Computed values

Ca2OF2 (P-3m1); TASK; m<sub>e</sub>* 1.10 m0
KO (Cmce), +1.5% uniaxial strain along [100]; mBJ; m<sub>e</sub>* 1.31 m0